First-principles data

NdBiO₂Cl₂ [No. 99] / r2SCAN+rVV10 (remark: 4f moments left out) / net magnetic moment μ: 0.0 μ_B/atom
ScIr2O6 [P21/m] / DFT (r2SCAN) / degree of elongation of the equilibrium particle shape: 1.1 / equilibrium morphology flatness: 1.34 / dominant facet family's share of the equilibrium crystal shape (ECS) area: 26 % / average surface energy of the equilibrium crystal shape: 1.38 J/m2 / E_form (5 nm NP): -1.497 eV/atom / equilibrium morphology sphericity: 0.92
zirconium titanate (ZrTiO₄) [No. 18] / DFT (r2SCAN) / static dielectric constant ε0: 73 [measured: ZrTiO4 (Pbcn): static permittivity 40 (ceramic)]
ZrSnO₄ (zirconium tin oxide) [No. 13] / DFT (r2SCAN) / EST (hole): 0.73 eV / single-particle level of the hole polaron measured from the VBM: 1.95 eV / STH level depth on oxygen: 1.95 eV